First-principles data

crystal  symmetry  system  theory  remark  work function [eV]
tetragonal Cu₂Al  I4₁/amd, No. 141  (0 0 1) surface plane, thickness t = 22.2 Å  DFT-HSE06  -  4.35
ScZr3Cu4  P4/mmm  (110) surface, 4.5 Å film  DFT-r2SCAN  -  3.39
monoclinic IrPt₂S₆  C2/m, No. 12  free-standing 2D crystal, 1L  HSE06+D3(BJ)  -  6.57
tetragonal Hf₅RhSb₂  I4/mcm, No. 140  (1 0 1) surface plane, thickness t = 9.8 Å  DFT-PBEsol  -  3.78
tetragonal YZr₂N₃  I4/mmm, No. 139  (0 0 1) surface plane, thickness t = 20.9 Å  r²SCAN+D3(BJ)  -  2.09
Rh2Ge  -  (100) film, about 11 Å thick, with Co for the outermost Rh  DFT-HSE06  doubtful  4.32
trigonal Ta₂Nb₂CN  P3m1, No. 156  (11-20) surface plane, thickness t = 7.8 Å  r²SCAN+rVV10  -  3.61
Ti₂Nb₃Ru₅  -  slab model of the (100) surface, ~13 Å slab cut parallel to {211} of the cubic parent structure, with Al occupying the outermost Ru sites  DFT-PBEsol  -  4.35
tetragonal TiCoAgAl  P4mm, No. 99  (1 1 0) surface plane, thickness t = 16.1 Å  rVV10  -  4.39
trigonal CoNi₃Cu₂  P3m1, No. 156  (11-20) surface plane, thickness t = 6.2 Å  DFT-HSE06  -  4.13
orthorhombic Y₂ScAu  Imm2, No. 44  (1 0 0) surface plane, thickness t = 10.7 Å  DFT-r2SCAN  -  3.19
IrNi₃Se₈  -  neutral antisite iridium on the nickel sublattice in a sheet, cell size N_atoms = 36  DFT-HSE06  -  5.66
tetragonal Mg₂Ru₂P  P4/mbm, No. 127  (1 0 0) surface plane, thickness t = 12.0 Å  DFT (LDA)  -  3.82
monoclinic Sc₂CuGa₂  C2/m, No. 12  (0 1 0) surface plane, thickness t = 4.1 Å  DFT-r2SCAN  -  3.82
rhombohedral Cs₅AuAs₂  R-3m, No. 166  (11-20) surface plane, thickness t = 15.3 Å  vdW-DF3-opt2  -  2.39
CrAs2  C2/m  (100) surface, 7.6 Å film  DFT-PBEsol  -  4.68
TiTa₂Ru₄Al  -  slab model of the (110) surface, ~9 Å thick  HISS  -  4.74
Mg₃Y₂Au₄  -  slab model of the (10-10) surface, ≈8-Å-thick layer, indices in the ordered crystal's lattice basis  DFT-HSE06  -  3.24
tetragonal CrPd₄Au₄  I4/mmm, No. 139  (1 1 0) surface plane, thickness t = 11.9 Å  HSEsol  not the ground state  5.16
hexagonal Ta₄C₂SbAs  P-6m2, No. 187  (11-20) surface plane, thickness t = 6.6 Å  DFT-r2SCAN  -  4.28
monoclinic Zr₈N₂O  C2/m, No. 12  (0 1 0) surface plane, thickness t = 7.6 Å  DFT-PBEsol  -  3.05
tetragonal ScZr₂Ni₂  P4/mbm, No. 127  (1 0 1) surface plane, thickness t = 10.4 Å  DFT-PBEsol  -  3.57
hexagonal SrPt₂Ge  P6₃/mmc, No. 194  (11-20) surface plane, thickness t = 10.8 Å  r²SCAN+D3(BJ)-ATM  -  3.82
orthorhombic Fe₄Co  Fmmm, No. 69  (0 1 0) surface plane, thickness t = 7.9 Å  DFT-HSE06  -  4.87
orthorhombic Y₃CuO  Cmcm, No. 63  (1 0 0) surface plane, thickness t = 7.1 Å  DFT-PBEsol  -  2.92
Y4SeS2  R-3m  (10-11) surface, 10.0 Å film  BEEF-vdW  -  3.61
CaAuZn3  -  (100) film, about 8 Å thick, with Cu for the outermost Au  DFT-HSE06  -  3.50
La3Ni4Ga2  C2/m  (010) surface, 6.3 Å film  DFT-HSE06  -  2.83
orthorhombic TiCoGeSi  Pmn2₁, No. 31  (1 0 0) surface plane, thickness t = 3.8 Å  r²SCAN+rVV10  -  4.71
Sc₂AlN₃  -  slab model of the (100) surface, ~11 Å slab cut parallel to {211} of the cubic parent structure, with In occupying the outermost Sc sites  DFT-HSE06  doubtful: this k-mesh is coarse for a metal  5.13
Ru2CoAl3  P4/mmm  (101) surface, 8.4 Å film  DFT-HSE06  doubtful: the cells may be in different spin or electronic states, so their differences needn't come from the stated change  3.74
cubic LiNbOsSn  F-43m, No. 216  (1 1 0) surface plane, thickness t = 11.1 Å  rev-vdW-DF2  -  4.13